| crystal | symmetry | system | functional | remark | result |
|---|---|---|---|---|---|
| Al₃Y | P6₃/mmc | - | PBEsol + defect scattering theory | not checked against measurements | residual resistivity per at.% of excess Al (dilute limit, with Al on Y's site as the compensating defect) 28.7 μΩ cm |
| Pt(CH₃)(CO) adsorbed on Si-terminated PtSi(011) (axes b < a < c) | - | - | optB88-vdW//rev-vdW-DF2 | the same calculation in rev-vdW-DF2 missed its lab check; a pose with a barely broken bond is lower; some starts fell apart, so it may be short-lived | formation energy (against Pt(s), CH4(g), H2O(g) and H2(g)) 1.76 eV |
| diamond-cubic Ge | Fd-3m | vacancy of Ge, at the measured lattice, charge -1, spin 1/2, about Cs symmetry, nucleus: Ge with 4 Ge at 2.45 to 2.49 Å, 2.49 Å from the atom with the most spin, mean of 2 alike | PBEsol on HSE06 geometries | probably depends on the cell's size; sensitive to the k-mesh | net spin on the atom (in its Voronoi cell) 0.034 electrons |
| gas-phase ion-pair formation e⁻ + Zr(CH2Ph)Cl3 → ZrCl3⁻ + CH2Ph⁺ + e⁻ | - | - | ωB97M-V//ωB97X-D3(BJ) | not checked against measurements; a ground state's spin is unsure | thermochemical threshold energy at 0 K 8.45 eV |
| the gas-phase dissociative ionization e⁻ + W(CO)(NO) → W(CO) + NO⁺ + 2 e⁻ | - | - | B2GP-PLYP-D3(BJ)//ωB97X-D3(BJ) | not checked against measurements; spin-contaminated; a ground state's spin is unsure | thermochemical threshold energy at 0 K 12.88 eV |
| YNiSn | Pnma | r²SCAN meta-GGA geometry, axes labelled c, a, b from longest to shortest | HSE06 + Boltzmann transport with a constant mean free path | not checked against measurements | transverse orbital magnetoresistance Δρ/ρ (averaged over three axes, with field times mean free path at 100 T nm) 2.1 %; transverse orbital magnetoresistance Δρ/ρ (averaged over three axes, with field times mean free path at 1000 T nm) 45 %; longitudinal orbital magnetoresistance Δρ/ρ (averaged over three axes, with field times mean free path at 100 T nm) 1.3 %; longitudinal orbital magnetoresistance Δρ/ρ (averaged over three axes, with field times mean free path at 1000 T nm) 24 % |
| NaSi₆ | Cmcm | crystal structure from r²SCAN, cell edges a, b, c in order of increasing length | LAK + Boltzmann transport with a constant mean free path | the same calculation in r2SCAN missed its lab check; so anisotropic that a polycrystal's value can lie far from the mean | ordinary weak-field Hall coefficient at 295 K (negative if electron-like) (field along a) -13.4 ×10⁻¹⁰ m³/C; ordinary weak-field Hall coefficient at 295 K (negative if electron-like) (field along b) -4.99 ×10⁻¹⁰ m³/C; ordinary weak-field Hall coefficient at 295 K (negative if electron-like) (field along c) 0.177 ×10⁻¹⁰ m³/C; ordinary weak-field Hall coefficient at 295 K (negative if electron-like) (averaged over directions) -6.08 ×10⁻¹⁰ m³/C |
| CO2 adsorbed on Si(100)-(2×1), with one Cl on each dimer atom | - | coverage 0.85 per nm², intact | ωB97M-V//r²SCAN+rVV10 | not checked against measurements | adsorption energy (negative if bound) -0.15 eV |